{"compound": "cubic Laves phase GdRu2", "method": "r2SCAN", "electronic density of states at the Fermi level N(EF) [per eV per atom]": 0.98}
{"compound": "titanium(IV) selenide", "space_group": "R-3m", "method": "r2SCAN+rVV10", "heat of formation [eV/atom]": -1.29}
{"compound": "Ti2Ni5Ir intermetallic", "space_group": "Pbam", "method": "r2SCAN", "ρλ along the worst axis [×10⁻¹⁶ Ω m²]": 26.4, "spin polarization P of the electric current [%]": -6}
{"compound": "La3Co2Ga4 intermetallic", "space_group": "C2/m", "method": "r2SCAN", "gallium 4s occupation number per atom": 1.2, "occupied Ga 4s band center relative to the Fermi level [eV]": -6.33, "gallium 4p occupation number per atom": 2.2, "occupied Ga 4p band center relative to the Fermi level [eV]": -2.11}